Simulation summary

Calculations on Ga<sub>2</sub>MgSiN<sub>4</sub> [#121] with r²SCAN yield an equilibrium crystal shape (ECS) elongation of 1, a flatness of the Wulff polyhedron of 1.009, a proportion of the equilibrium particle surface occupied by the dominant facet type of 62 %, an average surface energy γ<sub>avg</sub> of the Wulff particle of 2.18 J m-2, a formation energy ΔE<sub>f</sub> for a 5 nm crystallite of -0.785 eV per atom and a sphericity of the equilibrium crystal shape of 0.91.
With r²SCAN, we obtain for LiZr4Se8 [R-3m] a G of 21 GPa and a tensile modulus of 51 GPa.
Calculations on CdNiLa [#63] with r²SCAN yield a bulk modulus K of 60 GPa.
With r²SCAN, we obtain for pyrochlore Lu2Ti2O7 [Fd-3m] a mass per unit volume of 7.41 g/cm^3, an E<sub>hull</sub> (compound itself excluded from the hull) of 19 meV atom⁻¹ and a cohesive energy of 7.04 eV per atom. Measurements on Lu2Ti2O7 (Fd-3m) find a density of 7290 kg/m³.